{"compound": "amorphous WO3 with 4.1 OH per nm² (a model of tungsten's native oxide) versus amorphous SiO2 with 4.1 OH per nm²", "system": "initial uptake of bis(cyclopentadienyl)dimethylhafnium with no inhibitor, precursor at 10 Pa", "method": "transition-state theory on rev-vdW-DF2//r2SCAN+rVV10 (no better than guessing on published processes)", "remark": "this method missed its lab check on sticking probabilities; first steps on ideal surfaces, not a film's selectivity; one patch of a glass that a learned potential made; the slab has a lower form; this approach missed its lab check on selectivity", "base-10 logarithm of the oxidized-W-to-SiO2 uptake rate ratio at 150 °C": 0.0, "base-10 logarithm of the oxidized-W-to-SiO2 uptake rate ratio at 250 °C": -0.1, "base-10 logarithm of the oxidized-W-to-SiO2 uptake rate ratio at 350 °C": -0.2}